- 0.25 ML O(hcp)/Ru(0001)-(2×2), surface Ru atom (bonded to 9 Ru, and to 2 C and Co of the adsorbate; 1.0 Å below the adsorbate-free surface's top heavy atom) beside reacted dicobalt hexacarbonyl tert-butylacetylene (split into C12H9Co2O6 (on O and Ru) and H (on Ru)), coverage 0.57 per nm²: r2SCAN on r2SCAN+rVV10 geometries (remark: other products may be lower) Bader atomic charge q(Ru) in the electronic ground state 0.11 e, net Bader charge of the core-ionized ruthenium atom, core-hole charge included -0.19 e